- PbSiGe6 [No. 82]: GGA-PBEsol density of states within about 0.4 eV of the Fermi level 0.068 states/eV per atom, shear modulus (Hill average) 39.93 GPa, Young's modulus (Hill average) 98.48 GPa, highest zone-centre vibration of the computed cell 353.4 cm⁻¹, energy of mixing from PbGe3 and SiGe3 in the I-42d structure 23.50 meV/atom, Poisson's ratio (Hill average) 0.233
- Cu3AuAg [C2/c]: GGA-PBEsol transverse speed of sound in a polycrystal 1.776 km/s, elastic Debye temperature 249.9 K
- HfCuYS4 [No. 74]: PET-OMAD-S (machine-learned potential) formation energy -1.50 eV per atom
- Ir5Pt3 [P4/mmm], on the lattice of Ir5Rh3: HSE06 hybrid DFT density of states within about 0.2 eV of the Fermi level 0.911 states/eV per atom
- half-Heusler IrTiAs: PET-OMat-S (machine-learned potential) longitudinal speed of sound in a polycrystal 4.761 km/s, transverse speed of sound in a polycrystal 2.218 km/s, elastic Debye temperature 286.0 K
- CrMo2TaN2 [No. 99]: r2SCAN meta-GGA lattice constant a 3.061 Å, lattice constant c 7.611 Å, density 10.55 g/cm³, mean distance to the nearest neighbour 2.111 Å, mean distance from Cr to its 5 nearest neighbours 2.160 Å
- GaPd2La [No. 166]: GGA-PBEsol volume 20.1 Å³ per atom
- Pt3Ir6ZrHf2 [No. 12], (001) plane strained biaxially by +1.5%: DFT-LDA theoretical band gap 0.00 eV
- Ge2S3 [No. 148], uniaxially strained by -1% along [0001]: HSE06 hybrid DFT theoretical band gap 0.81 eV
- PtZr3Se8 [No. 164], under an applied pressure of 1.5 GPa: r2SCAN+D3(BJ) (remark: doubtful: the gap is so narrow that the bands may be crossed or inverted) theoretical smallest direct gap 0.855 eV
- In3AlBi4 [R3m]: r2SCAN+SOC density of states within about 0.2 eV of the Fermi level 0.079 states/eV per atom
- BeNaRb2F6 [No. 225]: HSE06 hybrid DFT (remark: doubtful: the average over energy may be far from the value at the Fermi level itself, and can even change the other way) density of states within about 0.2 eV of the Fermi level 1.224 states/eV per atom
- Cd3InZn [No. 8], at the lattice parameters of ZnInGa3: OFR2 density of states within about 0.2 eV of the Fermi level 0.397 states/eV per atom
- Mg3RbKGeP4 [No. 3], uniaxially strained by -2.4% along [001]: GGA-PBEsol volume 24.2 Å³ per atom
- MoNb2Ta [No. 71], at the lattice parameters of HfNb2Mo: vdW-DF3-opt1 density of states within about 0.2 eV of the Fermi level 0.999 states/eV per atom, mean Fermi velocity 4.649 10⁵ m/s
- SrBe2P2 [I4/mmm]: TM volume 16.4 Å³ per atom